Task: estimate the r2SCAN result for RbAgC$_{2}$ (P4/mmm).
Answer: mean Bader basin volume V$_{Bader}$ of Rb 30.2 Å³, mean Bader basin volume V$_{Bader}$ of Ag 37.3 Å³ and mean Bader basin volume V$_{Bader}$ of C 18.3 Å³

Task: estimate the r2SCAN+rVV10 result for Y6CoI10 (P-1).
Answer: atomic volume 36.1 Å³/atom

Q: What does r2SCAN give for Ba$_{2}$Au$_{4}$Ge$_{3}$Bi (P$\bar{4}$m2)?
A: The Bi quadrupolar coupling magnitude is 366 MHz and the highest Bi NQR frequency is 61.0 MHz.

Q: What does r2SCAN+rVV10 give for Rb$_{2}$PuZrSe$_{4}$ (P2/m)?
A: The Fermi-level density of states is 0.43 per eV per atom.

Q: What does r2SCAN give for LaV$_{2}$Si$_{2}$C (P4/mmm)?
A: The modulus of elasticity in shear is 109 GPa, the Young's modulus (Y) is 261 GPa, the Poisson's ratio is 0.20, the ρ is 5.48 g/cm3, the hydrostatic bulk modulus is 143 GPa and the universal anisotropic index is 0.02.

Q: What does r2SCAN+rVV10 give for La$_{2}$Sc$_{2}$CBi$_{2}$ (I4/mmm)?
A: The interband contribution to ε$_{2}$ at 3 eV is 12 and the interband contribution to ε$_{2}$ at 5 eV is 10.

Q: What does r2SCAN+U shifted to the HSE06 gap give for SrNiF$_{6}$ (R$\bar{3}$)?
A: The RI (long-wavelength limit) is 1.67, the electronic dielectric constant is 2.80, the refractive index at 589 nm is 1.71, the zero-frequency electronic birefringence Δn(0) is 0.008, the optical anisotropy Δn (589 nm) is 0.010 and the V$_{d}$ is 22.

Task: estimate the r2SCAN result for Sr2OsN2 (C2/m).
Answer: electronic density of states N(E$_{F}$) with SO coupling 0.29 per eV per atom

Q: What does r2SCAN give for Y2Ir3Ge (P63/mmc)?
A: The mean Bader basin volume V$_{Bader}$ of Y is 14.0 Å³, the mean Bader basin volume V$_{Bader}$ of Ir is 21.3 Å³ and the mean Bader basin volume V$_{Bader}$ of Ge is 14.7 Å³.

Q: What does HSE06 give for ordered Sr$_{0.5}$Ca$_{0.5}$ZnF$_{4}$ (I$\bar{4}$)?
A: The calculated band-gap energy is 7.59 eV.

Task: estimate the r2SCAN result for Pt$_{9}$CuIn$_{2}$ (P4/mmm) (remark: metallic, and in good metals electrons carry most of the heat).
Answer: bulk-to-shear modulus ratio 3.76, longitudinal sound velocity 4.11 km s⁻¹, transverse elastic wave velocity v$_{t}$ 1.82 km s⁻¹, mean sound velocity v$_{m}$ 2.06 km s⁻¹, Debye temperature T$_{D}$ 245 K and minimum lattice thermal conductivity 0.69 W/m-K

Q: What does r2SCAN+rVV10 give for CdIn$_{4}$As$_{4}$Se (R3m)?
A: The rate of change of the band gap with pressure is 74.6 meV/GPa, the calculated derivative of the band gap with respect to ln V is -4.37 eV, the calculated derivative of the smallest direct gap with respect to ln V is -4.37 eV and the hydrostatic bulk modulus is 58.5 GPa.

Task: estimate the r2SCAN+U result for MgCo$_{3}$P$_{8}$O$_{24}$ (C2).
Answer: C11 94.0 GPa, C12 39.5 GPa, C13 42.6 GPa, C22 144 GPa, C23 65.3 GPa and C33 113 GPa

Task: estimate the r2SCAN+U result for Ca3YV4O12 (Pm).
Answer: bulk elastic modulus 194 GPa

Task: estimate the r2SCAN+rVV10 shifted to the HSE06 gap result for C$_{10}$H$_{18}$O$_{4}$Sn$_{2}$ (P$\bar{1}$).
Answer: n(589 nm) at 46° from the a axis 1.63, index of refraction at 589 nm for light polarized 41° from the c-axis 1.79 and refractive index at 589 nm for light polarized at 34° to b 1.81

Q: What does r2SCAN give for La$_{8}$Ni$_{2}$Ru (C2/m)?
A: The N_5d(E$_{F}$) of La in states/(eV·La atom) is 0.94, the N_4f(E$_{F}$) of La in states/(eV·La atom) is 0.093, the N_3d(E$_{F}$) of Ni in states/(eV·Ni atom) is 0.23 and the N_4d(E$_{F}$) of Ru in states/(eV·Ru atom) is 0.34.

Q: What does r2SCAN give for ZnZr(SO$_{4}$)$_{3}$ (R3c)?
A: The mean Bader basin volume V$_{Bader}$ of Zn is 8.3 Å³, the mean Bader basin volume V$_{Bader}$ of Zr is 10.2 Å³, the mean Bader basin volume V$_{Bader}$ of S is 3.5 Å³ and the mean Bader basin volume V$_{Bader}$ of O is 16.3 Å³.

Q: What does r2SCAN give for HoAl3 (R-3m)?
A: The atomic volume is 18.9 Å³/atom.

Q: What does r2SCAN give for Pd$_{4}$Zn$_{3}$In (R$\bar{3}$m)?
A: The spectral width of the hyperbolic regime is 0.00 eV and the average interband ε₂ between 800 and 2500 nm is 14.

Q: What does r2SCAN give for CsKThF$_{6}$ (P$\bar{3}$1c)?
A: The K quadrupolar coupling magnitude is 2.19 MHz, the highest K NQR frequency is 1.10 MHz, the electric field gradient V$_{zz}$ at Th is 29.1 ×10²¹ V/m², the EFG asymmetry parameter η at the Th site is 0.00, the Th quadrupolar coupling magnitude is 2190 MHz and the highest Th NQR frequency is 657 MHz.

Q: What does r2SCAN give for ordered CaZr$_{0.5}$Ti$_{0.5}$SiO$_{5}$ (P$\bar{1}$)?
A: The rate of change of the band gap with pressure is 26.4 meV/GPa, the calculated derivative of the band gap with respect to ln V is -3.15 eV, the calculated derivative of the smallest direct gap with respect to ln V is -3.10 eV and the hydrostatic bulk modulus is 119 GPa.

Q: What does r2SCAN+rVV10 give for SrGa$_{2}$Bi (P2$_{1}$/m)?
A: The unscreened free-electron (Drude) plasma energy is 4.01 eV, the smallest principal Drude plasma energy ħω_p is 3.19 eV, the first (lowest) plasmon energy is 12.53 eV, the solar absorptivity of the opaque material is 41 %, the VLT (10 nm film) is 22 % and the spectral width of the hyperbolic regime is 0.00 eV.

Task: estimate the r2SCAN result for ordered W$_{0.25}$Mo$_{0.75}$B (Amm2).
Answer: C44 231 GPa, C55 217 GPa and C66 253 GPa

Task: estimate the r2SCAN result for Ti$_{3}$Ta$_{3}$Ge$_{4}$ (Amm2).
Answer: formation energy from the elements -0.59 eV/atom

Task: estimate the r2SCAN+U+rVV10 result for MnSb2H4F16 (P-1).
Answer: hole effective mass m$_{h}$* at 2° from the (100) normal 42 m_e and hole effective mass at 2° from the b axis 45 m_e

Task: estimate the r2SCAN result for BaNiHfS3 (P21/m).
Answer: atomic volume 21.4 Å³/atom

Q: What does r2SCAN+U give for CsInNpF$_{6}$ (P312)?
A: The nearest-neighbour Np–F distance is 2.18 Å, the nearest-neighbour In–F distance is 2.73 Å and the nearest-neighbour Cs–F distance is 3.03 Å.

Q: What does r2SCAN give for La$_{2}$Rh$_{4}$GaAs$_{3}$ (P$\bar{4}$m2)?
A: The N_5d(E$_{F}$) of La in states/(eV·La atom) is 0.67, the N_4f(E$_{F}$) of La in states/(eV·La atom) is 0.085, the N_4d(E$_{F}$) of Rh in states/(eV·Rh atom) is 0.70, the N_4s(E$_{F}$) of Ga in states/(eV·Ga atom) is 0.055, the N_4p(E$_{F}$) of Ga in states/(eV·Ga atom) is 0.53 and the N_4s(E$_{F}$) of As in states/(eV·As atom) is 0.019.

Q: What does r2SCAN give for PdAu5Zn2 (Pbam)?
A: The formation energy from the elements is -0.22 eV/atom.

Task: estimate the r2SCAN result for Y$_{8}$Mg (Fmmm).
Answer: electric field gradient V$_{zz}$ at Mg -0.08 ×10²¹ V/m², EFG asymmetry parameter η at the Mg site 0.51, Mg quadrupolar coupling magnitude 0.395 MHz and highest Mg NQR frequency 0.113 MHz

Task: estimate the r2SCAN result for La$_{3}$Pd$_{4}$Si$_{2}$ (C2/m).
Answer: interband contribution to ε$_{2}$ at 0.5 eV 70, interband contribution to ε$_{2}$ at 0.75 eV 46, interband contribution to ε$_{2}$ at 1 eV 32, interband contribution to ε$_{2}$ at 1.25 eV 26, interband contribution to ε$_{2}$ at 1.5 eV 23 and interband contribution to ε$_{2}$ at 2 eV 12

Task: estimate the r2SCAN result for Ca2Pt3GaSi4 (P-4m2).
Answer: electronic density of states N(E$_{F}$) with SO coupling 0.36 per eV per atom